Simulation summary

ωB97M-V/C-PCM//B3LYP-D4 with no outer waters and a literature proton hydration energy gives [Y(H₃SiO₄)(H₂O)₇]²⁺(aq) ⇌ [Y(H₃SiO₄)(OH)(H₂O)₆]⁺(aq) + H⁺(aq) (ligand, in any protonation state: silicate) (remark: the same calculation in ωB97M-V/SMD missed its lab check) an acid dissociation exponent at 25 °C of 4.6.
HSE06-D3(BJ)//r2SCAN+rVV10 predicts that the reaction OH* + aniline → NHPh* + H2O (surface group's replacement) on hydroxylated bixbyite Y₂O₃(111) with 3.1 bridging OH/nm² (1.94 nm² cell) (remark: not checked against measurements; a higher saddle may lie on the way; the path ends above the lowest product, and the step's own rise may be far lower; the product isn't quite the equation's) has an overall activation energy, largest rise from any state to a later one, with desorption included of 2.11 eV.
r2SCAN meta-GGA predicts that a Ga atom (bonded to 4 O; to 5 O without the defect; 2.19 Å from the defect) at an O vacancy holding two H (charge 0; as two H on metals; the missing O was bonded to 3 Ga; nearest metals Ga at 1.9 Å, Ga at 2.2 Å, Ga at 2.6 Å, Ga at 2.7 Å and Ga at 2.9 Å) in amorphous Ga2O3 (remark: not checked against measurements; a learned potential made the glass; with the core hole its sign may differ) has a Ga 1s binding energy shift in the initial-state approximation, relative to the Ga mean in the pristine film of 0.42 eV and an initial-state Ga 1s core-level binding energy shift relative to the same atom in the defect-free structure of 0.43 eV.
r2SCAN ΔSCF gives an N atom (bonded to 5 Ta at 2.03 to 2.17 Å; 3.2 Å from the defect's centre; 2.7 Å into the electrode from the electrode's outer plane) at interstitial O (3.3 Å into the electrode from the electrode's outer plane) in a stack of amorphous SiO2 between TaN(001) electrodes with 4.0 more O per nm² (remark: atoms' shifts narrowly missed their lab check; one small model of the interface; includes a wider rearrangement of the stack) a N 1s core-electron binding energy (CEBE) from the Fermi level, with one-line calibration to experiment of 397.28 eV and a N 1s BE shift vs. the mean BE inside the defect-free electrode of -0.76 eV.
DFT (PBEsol) predicts that niobium atoms randomly occupying aluminum lattice sites in RuAl (Pm-3m, cubic) (6.1 per 100 lattice sites, or 12% of the Al sites) has a typical Nb–Nb nearest-neighbor distance of 3.87 Å, a typical separation of Nb from its nearest Al neighbour of 2.97 Å, a typical separation of Nb from its nearest Ru neighbour of 2.60 Å, a typical Al–Al nearest-neighbor distance of 2.96 Å, a typical separation of Al from its nearest Ru neighbour of 2.57 Å and a typical Ru–Ru nearest-neighbor distance of 2.95 Å.
r2SCAN+rVV10 gives the TiN/o-ZrO₂/TiN stack in short circuit ((001)-oriented Pca2_1 film, Ti-terminated (111) electrodes) (8 cation planes thick, rock-salt TiN strained to fit the film, abrupt single-domain model, polarization counted from cubic fluorite, with 1/2 O removed and 1/2 N added for each outermost cation at its top interface, polarized toward the top interface) (remark: not checked against measurements; includes any change in the interface's reconstruction) an energy change from the stoichiometric interface (relative to O2 and N2 at 0 K, uncorrected) of 1.73 eV per O replaced.
r2SCAN-D4//ωB97X-D3(BJ) gives the gas-phase dissociative electron attachment e⁻ + Nb(O)H(OiPr)2 → NbH(OiPr)2⁻ + O (remark: not checked against measurements; a ground state's spin is unsure) a 0 K thermochemical limit for the reaction of 7.60 eV.
ωB97M-V/SMD//B3LYP-D4 with 12 explicit outer waters gives the dissociation of [Ce(H₃SiO₄)₂(H₂O)₆]⁺ into [Ce(H₃SiO₄)₂(OH)(H₂O)₄], H₂O and H⁺ in water (ligand, in any protonation state: silicate) (remark: this method missed its lab check; the method's mean absolute error on like measurements is 1.6 log units) an acid dissociation exponent at 25 °C of 12.2 and a ΔG°_rxn(25 °C) of 69.4 kJ/mol.
RPBE ΔSCF on r2SCAN+rVV10 geometries gives a surface N atom (bonded to 5 Ti, and to Si of the adsorbate; 0.2 Å above the adsorbate-free surface's top heavy atom) beside the adsorbed product of the step Si2H6 → SiH3* + SiH3* on clean TiN(100) slab (coverage 0.86 per nm²) (remark: its lab check passed, but had no case like this; the product may have lower forms) an EB(N 1s) (EF = 0, calibrated to one experimental line) of 397.72 eV and a N 1s core-level shift with respect to the substrate line of 0.50 eV.
DD-PBE0 on HSE06 geometries gives a defect pair of a substitutional Ti impurity at the Mg site and a substitutional Sc impurity at the Mg site in MgO (Fm-3m, cubic) (charge 0, spin 3/2, about C2v symmetry, nucleus: Ti with 6 O at 2.17 to 2.23 Å, part of the defect and with the most spin) (remark: transition-metal guests' couplings missed their lab check; the orbital term is left out, and may be large) an axial component of the ⁴⁷Ti hyperfine tensor, (A∥ − a_iso)/2 of -2.19 MHz.
rev-vdW-DF2 gives Ru(tmm)(CO)3 adsorbed on Ru(10-15) precovered with 8.9 O per nm² (1.69 nm² cell, tmm: trimethylenemethane) (remark: this method missed its lab check on clean surfaces; the layer rearranges into a higher form than its reference, and a lower one may exist; an adsorbed state may be short-lived; it may split as it lands; the layer has a lower arrangement that the search missed; the search may have missed a lower arrangement of the layer) an adsorption energy difference from the bare surface (positive if weaker) of 1.86 eV.
HSE06 on r2SCAN geometries predicts that an O atom (bonded to 2 Ga; 2.50 Å from the defect) at an O vacancy holding one H (charge -1; as H on metal; the missing O was bonded to 3 Ga; nearest metals Ga at 1.8 Å, Ga at 1.8 Å, Ga at 1.9 Å, Zn at 3.6 Å and Ga at 3.6 Å) in amorphous Ga-Zn oxide (Ga:Zn = 5:1) (remark: such values missed their lab check; a learned potential made the glass; metals trap two of the electrons) has a C_Q(¹⁷O) of -5.51 MHz.
r2SCAN meta-GGA predicts that a Ga atom (bonded to 4 O; 3.93 Å from the defect) at an O vacancy holding one H (charge +1; as H on metal; the missing O was bonded to 1 Ga and 3 Zn; nearest metals Zn at 1.6 Å, Ga at 2.3 Å, Zn at 2.5 Å, Ga at 3.0 Å and Zn at 3.2 Å) in amorphous In-Ga-Zn oxide (In:Ga:Zn = 1:3:6) (remark: not checked against measurements; a learned potential made the glass; without the cell's charged background, about 0.2 eV higher per unit of positive charge; with the core hole its sign may differ) has a Ga 1s binding energy shift in the initial-state approximation, relative to the Ga mean in the pristine film of -0.25 eV and an initial-state Ga 1s core-level binding energy shift relative to the same atom in the defect-free structure of -0.16 eV.
HSE06 on r2SCAN geometries predicts that an O atom (bonded to 1 In and 2 Ga; 3.18 Å from the defect) at an O vacancy with one H 3.0 Å away (charge -1; as H on metal; the missing O was bonded to 3 Ga; the metals nearest to the vacant site are Ga at 1.4 Å, Ga at 1.7 Å, Ga at 2.2 Å, Ga at 3.5 Å and Ga at 3.5 Å) in a-InGaO (In:Ga = 1:5) (remark: such values missed their lab check; a learned potential made the glass; metals trap two of the electrons, and in HSE06 such forms are almost never as stable as charge +1; includes a lasting rearrangement of the glass; the sign means little, as η is near 1) has a C_Q(¹⁷O) of 3.30 MHz.
r2SCAN meta-GGA gives a Ga atom (with a share of the trapped electrons; neighbours O at 1.88, 1.93 and 1.96 Å; nearest metal Zn at 2.65 Å; 1.74 Å from the defect) at an O vacancy holding one H (charge -1; as H on metal; the missing O was bonded to 1 In, 1 Ga and 1 Zn; nearest metals Zn at 1.7 Å, Ga at 1.7 Å, In at 2.3 Å, In at 2.8 Å and Zn at 3.2 Å) in amorphous In-Ga-Zn-O (In:Ga:Zn = 2:1:3) (remark: a learned potential made the glass; it may ionize in a larger cell; metals trap two of the electrons, and in HSE06 such forms are almost never as stable as charge +1) an excess s-electron population in the atomic sphere over that of the same atom in the absence of the defect of 0.10.
ωB97X-D3(BJ) gives gaseous PtH(SiHCl2)(CH3)2(CO)2 a molecular dipole moment of 3.88 D.
r2SCAN+rVV10 predicts that an Al atom (in CH3Al; bonded to C, and to 3 O of the surface) of the adsorbed product of the step O-H* + O-AlMe2* → (O)2AlMe* + CH4 (earlier: AlMe3 monomer binds at O-H and loses Me as CH4) on α-Al₂O₃ (0001) (hydroxylated, bridging OH: 15.3 nm⁻²) (coverage 0.73 per nm²) (remark: the product may have lower forms) has a height above the topmost non-hydrogen atom of the adsorbate-free surface of 0.7 Å.
r2SCAN+rVV10 gives a freestanding (201)-oriented antipolar Pbca Hf₀.₅Zr₀.₅O₂ thin film with a thickness of 8 cation layers (indexed on a 10.0 × 5.2 × 5.1 Å cell, Hf and Zr in alternate planes, with 6 H2O taken up on each face per 75 Å² cell) (remark: not checked against measurements; some molecules are loosely bound and turn easily; sensitive to the arrangement of H) an average bond length in cation layer 1 from the surface with the higher vacuum level of 2.116 Å, an average bond length in cation layer 2 from the surface with the higher vacuum level of 2.140 Å, an average bond length in cation layer 3 from the surface with the higher vacuum level of 2.141 Å, an average bond length in cation layer 4 from the surface with the higher vacuum level of 2.141 Å, an average bond length in cation layer 5 from the surface with the higher vacuum level of 2.141 Å and an average bond length in cation layer 6 from the surface with the higher vacuum level of 2.141 Å.
r2SCAN on HSE06 geometries predicts that a defect pair of a substitutional Y impurity at the Hf site and a substitutional C impurity at the O site in monoclinic HfO₂ (charge +2, spin 1/2, on the O site with 3 Hf at a mean 2.08 Å, about C1 symmetry, nucleus: Hf with 6 O at 2.03 to 2.28 Å and 1 C at 2.52 Å, 2.52 Å from the atom with the most spin) has a spin density integrated over the atom's Voronoi cell of 0.050 electrons.
r2SCAN+rVV10 predicts that polar orthorhombic (Pca21) Hf0.5Zr0.5O2 with N on 3.12% of the anion sites and compensating vacancies on 1.56% of the O sites (clamped to the polar phase's (111) plane at 0% biaxial strain, in its own lowest orientation, one quasi-random Hf16Zr16O61N2 cell) has an effective coordination number around Hf of 6.7, an average bond distance of Hf to its bonded neighbors of 2.135 Å, an effective coordination number around Zr of 6.6, an average bond distance of Zr to its bonded neighbors of 2.144 Å, an effective coordination number around O of 3.4 and an average bond distance of O to its bonded neighbors of 2.139 Å.
rev-vdW-DF2 gives bilayer CdCl₂ (antiparallel, AbC AcB stacking) (sites lettered from the bottom, anions in capitals) (remark: not checked against measurements) an interlayer distance between facing atomic planes of 2.963 Å, a dipole potential step (upper vacuum relative to lower vacuum) of -6.5 mV, an ω_shear (rigid layers) of 16.2 cm⁻¹, an interlayer breathing mode of rigid layers of 31.1 cm⁻¹ and an interlayer electrostatic potential difference (top minus bottom, averaged over each layer's atoms) of -6.7 mV.
HSE06 hybrid DFT gives a P vacancy in zinc-blende GaP (F-43m, cubic) (net spin 1 μB at charge -2 and 0 μB at charge -3) (remark: one charge is never the lowest (negative U); the same atoms are lower as another defect; such values missed their lab check) a relaxation energy in charge state -2, from the equilibrium geometry of charge state -3 of 0.44 eV, a HR factor, q = -2, starting at the q = -3 geometry of 44, an effective vibrational energy ħΩ of the charge -2 state along the -2/-3 configuration coordinate of 10 meV, a relaxation energy in charge state -3, from the equilibrium geometry of charge state -2 of 0.45 eV, a HR factor, q = -3, starting at the q = -2 geometry of 30 and an effective vibrational energy ħΩ of the charge -3 state along the -2/-3 configuration coordinate of 15 meV.
r2SCAN meta-GGA gives an H atom (neighbours Ga at 1.60 Å (which has 3 O), In at 2.06 Å (5 O); nearest O at 2.66 and 2.69 Å) at an O vacancy holding one H (charge 0; as H on metal; the missing O was bonded to 1 In and 2 Ga; nearest metals Ga at 1.7 Å, In at 2.2 Å, Ga at 2.9 Å, Ga at 3.2 Å and Ga at 3.6 Å) in amorphous In-Ga-Zn-O (In:Ga:Zn = 1:4:1) (remark: not checked against measurements; a learned potential made the glass; it may ionize in a larger cell; this form is never the stable one in HSE06) an isotropic hyperfine coupling a_iso(¹H) of 4.8 MHz, an A_min(¹H) (hyperfine principal value of smallest magnitude) of 3.7 MHz, an intermediate-magnitude principal value of the ¹H hyperfine tensor of 4.0 MHz and an A_max(¹H) (hyperfine principal value of largest magnitude) of 6.7 MHz.
r2SCAN meta-GGA predicts that the F interstitial in NbB₂ (P6/mmm, hexagonal) (most stable site, F next to 1 B) (remark: the real crystal is probably full of vacancies, unlike this ideal one; rough, from a coarse k-mesh) has a relaxation volume of 12.8 Å3.
RPBE//rev-vdW-DF2 gives the reaction Co(acac)2* → Co(CH3C(O)CHC(CH2)O)(acac)* + H* on Co/Si-terminated CoSi(100) precovered with 6.4 Cl per nm² (1.56 nm² cell, acac: acetylacetonate) (remark: the reactant is unbound in this method, so this means little) a transition-state energy relative to the adsorbed reactant of 2.69 eV.
HISS gives a substitutional Cr impurity at the Al site in rhombohedral perovskite LaAlO₃ (net spin 2 μB at charge +1 and 3 μB at charge 0) (remark: such values missed their lab check) a 0 K emission peak width (FWHM) for capture of a CBM electron by the +1 charge state of 0.60 eV.
DD-PBE0 on HSE06 geometries predicts that a substitutional Ru impurity at the Zr site in monoclinic ZrO₂ (charge 0, spin 1, about C1 symmetry, nucleus: Ru with 6 O at 1.89 to 2.17 Å, part of the defect and with the most spin) has a spin density integrated over the atom's Voronoi cell of 1.569 electrons.
rev-vdW-DF2 predicts that the band of the bend of CH bonded to two C and Ru (the 5th highest in wavenumber of 6 such; 7 modes per cell) at the reacting site after the step Ru(EtCp)2 → C14H17Ru* + H* (Ru(EtCp)2 dissociates at a C-H bond of an ethyl's CH3) on Ir(111) surface with a (2×2) overlayer of O in fcc hollows at 0.25 ML coverage (1.0 nm² cell) (remark: such values missed their lab check in r2SCAN+rVV10; the product may have lower forms) has an intensity-weighted ⟨ν̃_harm⟩ of 840 cm⁻¹.
HSE06 hybrid DFT gives a substitutional Hf impurity at the Ga site in cubic GaAs (charge 0, spin 1/2, about D2 symmetry) a sum of As atomic spin populations of 0.19 electrons, a sum of Ga atomic spin populations of 0.17 electrons and a sum of Hf atomic spin populations of 0.64 electrons.
HSE06 on r2SCAN+rVV10 geometries gives m-phase Hf₀.₅Zr₀.₅O₂ (P21/c) with a cerium content of 12.5% of all cations (clamped to the polar phase's (001) plane at 0% biaxial strain, in its own lowest orientation, one quasi-random Hf14Zr14Ce4O64 cell) (remark: not checked against measurements) an offset of the highest occupied level from that of the polar Pca2_1 film, aligned at the anions of -0.09 eV and a conduction band minimum relative to that of the polar Pca21 film (aligned at the anions) of 0.09 eV.
HSE06 on r2SCAN geometries gives Au on Al's site at the Al core of the 90° Shockley partial in AlSb (F-43m) (Burgers vector 1/6⟨112⟩, line along ⟨110⟩, glide plane (111), core structure: glide set, with the double-period reconstruction, one defect per 17.5 Å of line) (remark: the same calculation in r2SCAN missed its lab check in Si) a dislocation binding energy for a Fermi level 0.37 eV above the valence band maximum, positive if attractive of 1.95 eV and a dislocation binding energy for a Fermi level 1.15 eV above the valence band maximum, positive if attractive of 0.57 eV.
HISS gives substitutional N on the O site near the interface of Al₂O₃ on Al₀.₂₅Ga₀.₇₅N(0001) (1.0 Å into the amorphous Al2O3 from interface 1, the Ga face, (0001), of Al0.25Ga0.75N against Al2O3, at a site bonded to 2 Al + 1 Ga) (remark: one site in one model; the same calculation in HSE06 missed its lab check) a defect transition level (0/-1) above EV of Al₀.₂₅Ga₀.₇₅N of 2.99 eV.